First-principles data

formula	space group	system	method	remark	result
nickel disilicide	Fm-3m	Cd_i migration	RPBE on r²SCAN geometries	not checked against measurements	migration energy for three-dimensional diffusion 1.67 eV; transition-state solution energy of Cd, highest saddle, vs. elemental bulk Cd 6.02 eV
dinickel silicide	Pnma	vacancy-mediated antimony diffusion, Sb on an Ni site next to an Ni vacancy, the lowest-energy complex having Sb shifted to Si's site, axis order b < a < c	RPBE on r²SCAN geometries	not checked against measurements; an upper bound; activation energies built on it missed their lab check	migration energy along [010] 1.32 eV; upper-bound migration barrier for diffusion in the (001) plane 1.41 eV; upper bound on the migration barrier for three-dimensional diffusion 1.43 eV; maximum saddle-point energy of the dopant-moving jumps, with the lowest dopant–vacancy pair as zero 0.96 eV
diffusion of the F interstitial or interstitialcy in bulk WC-type TaN	-	-	r2SCAN meta-GGA	not checked against measurements	E_mig 3.85 eV
trimolybdenum silicide	Pm-3n	Mn_i migration	RPBE on r²SCAN geometries	not checked against measurements	migration energy for three-dimensional diffusion 0.91 eV; transition-state solution energy of Mn, highest saddle, vs. elemental bulk Mn 5.72 eV